Calculated properties

LDA predicts that the (100) surface of monoclinic W₃Ge₂Si₄ [C2/m, no. 12] (11.8 Å film) has a density of states within about 0.2 eV of the Fermi level of 0.418 states/eV per atom. PBEsol gives L21 Ni₂MnSb a density of states within about 0.4 eV of the Fermi level of 0.576 states/eV per atom, a spin polarisation near the Fermi level of -10.16 % and a largest spin moment on one atom of 3.449 μB. HSE06 predicts that Mg substituting for Zn (4-fold site) in Co3Zn2O8 [P63mc] (1 in 4) has a calculated widest gap near the Fermi level of 1.739 eV, a calculated gap between filled and empty levels of 1.739 eV, a net spin moment of the cell of 6 μB and a largest spin moment on one atom of 0.801 μB. r²SCAN gives GaAlAs2 [P1] a calculated widest gap near the Fermi level of 1.671 eV and a calculated gap between filled and empty levels of 1.671 eV. PBEsol predicts that the (112̄0) surface of trigonal SnSi₂Ge₃ [P3m1, no. 156] (8.2 Å film, hydrogen-capped) (remark: doubtful: it includes the strain energy of another functional's geometry) has a surface energy relative to the bulk and H2 molecules of 0.194 J/m². r²SCAN predicts that Sb substituting for Ti in Ti3Si3N8 [P-6] (1 in 6) (remark: doubtful) has a net spin moment of the cell of 0.002 μB and a largest spin moment on one atom of 0.000 μB. PBEsol gives cubic SeS₃ [Im3̄m, no. 229] an energy of formation of 0.3 eV/atom. PBE gives RbCdScN2 [P-4m2] a lattice constant a of 4.033 Å and a lattice constant c of 6.715 Å. PBEsol predicts that a C atom occupying a N lattice site (C_N) (site 1 of 2) in β-Sn₃N₄ (1 in 16) has a calculated gap between filled and empty levels of 0.154 eV. PBE0@PBE gives monoclinic TaLuLaAsO₈ [Cm, no. 8] a calculated band gap of 5.1 eV. PET-OMat-S (machine-learned potential) predicts that In substituting for Sn in α-SnO [P4/nmm] (1 in 16) (remark: doubtful: it includes the strain energy of another functional's geometry) has a substitution energy of 0.6 eV. PET-MAD-S 1.6 (machine-learned potential) gives monoclinic ordered Zr₀.₄Ti₀.₆N [C2/m, no. 12] (remark: without LO-TO splitting) a top optical phonon of 588 cm-1. PBE gives the (100) surface of orthorhombic ordered Si₁.₅Ge₀.₅C [Imm2, no. 44] (9.4 Å film) (remark: doubtful: it includes the strain energy of another functional's geometry) a surface energy of 1.3 J/m2. r2SCAN+rVV10 gives the (100) surface of tetragonal Ti₂LaKO₆ [I4̄2m, no. 121] (8.2 Å film) an electron affinity of 3.7 eV. revPBE gives a neutral S vacancy (V_S) (next to 4 Zn) in trigonal Zn₂MgS₃ [P3m1, no. 156] (24-atom cell) a calculated widest gap near the Fermi level of 1.642 eV and a calculated gap between filled and empty levels of 1.642 eV. HSE06 gives the (010) surface of HfTiO4 [P21/m] (3.6 Å film) a calculated smallest direct gap of 5.593 eV. PBE gives the (0001) surface of trigonal Te [P3₁21, no. 152] (11.9 Å film) an ionization energy of 5.5 eV. In the lab, Te (P3121) shows an ionisation energy of 4.9 eV (sum of gap and electron affinity). r²SCAN predicts that the (11-20) surface of CaTiO2Te [P3m1] (7.3 Å film) (remark: doubtful: it includes the strain energy of another functional's geometry) has a surface energy of 0.3 J/m2. TPSS gives the (001) surface of cubic NaI [Fm3̄m, no. 225] (12.8 Å film) (remark: doubtful: it includes the strain energy of another functional's geometry) a surface energy of 0.1 J/m2. PET-MAD-S 1.6 (machine-learned potential) gives trigonal Ti₂C [R3̄m, no. 166] a volume of 13 Å³/atom. r²SCAN predicts that the (100) surface of CoNi2Si6 [Immm] (3.8 Å film) (remark: doubtful) has a density of states within about 0.2 eV of the Fermi level of 0.285 states/eV per atom. PBEsol predicts that a Co atom occupying a Ni lattice site (Co_Ni) in tetragonal Ni₂HfSi₂ [I4/mmm, no. 139] (1 in 10) has a substitution energy of 0.1 eV. PBE+D3(BJ) predicts that a neutral Se vacancy (V_Se) (site 2 of 3) in monoclinic ordered WS₁.₂₅Se₀.₇₅ [Cm, no. 8] (24-atom cell, from the pure elements) has a defect formation energy of 3.1 eV. PBE gives Br substituting for Se in a sheet of HfSe2 (12.5% Br) (remark: doubtful) a work function of 4.9 eV.